{"formula": "TaNbN2", "sg": "Pc", "xc": "AM05", "remark": "doubtful", "average electron effective mass [mₑ]": 0.50}
{"formula": "Al1 B1 Ga3 In3 N8", "sg": "Cm, No. 8", "xc": "r2SCAN+rVV10", "average electron effective mass [mₑ]": 0.14}
{"formula": "Hf2 N4 Zr1", "sg": "Fd-3m, No. 227", "xc": "revPBE", "average electron effective mass [mₑ]": 0.27}
{"formula": "As1 S3 Sb1", "sg": "C2/m, No. 12", "xc": "GLLB-SC", "average electron effective mass [mₑ]": 0.34}
{"formula": "S1 Se3 Te1 Zn5", "sg": "Imm2, No. 44", "xc": "PBE", "average electron effective mass [mₑ]": 0.12}
{"formula": "Ga3 Se1 Te2", "sg": "Cm, No. 8", "xc": "PBE+D3(BJ)", "average electron effective mass [mₑ]": 0.20}
{"formula": "Ga1 In4 P5", "sg": "Imm2, No. 44", "xc": "PBE+D3(BJ)", "average electron effective mass [mₑ]": 0.07}
{"formula": "W3S5Se", "sg": "Cm", "xc": "PBE", "remark": "doubtful", "average electron effective mass [mₑ]": 0.55}
{"formula": "Bi1 Cl8 Hg3 S2 Sb1", "sg": "Cm, No. 8", "xc": "r2SCAN+D3(BJ)", "remark": "doubtful", "average electron effective mass [mₑ]": 1.51}
{"formula": "Cd1 S3 Se1 Zn3", "sg": "Cm, No. 8", "xc": "GLLB-SC", "average electron effective mass [mₑ]": 0.18}
{"formula": "1T-HfSe₂", "case": "2D form, 2 monolayers", "xc": "GLLB-SC", "average electron effective mass [mₑ]": 0.37}
{"formula": "Al1 O4 Ta1", "sg": "Cmmm, No. 65", "xc": "mBJ", "average electron effective mass [mₑ]": 1.07}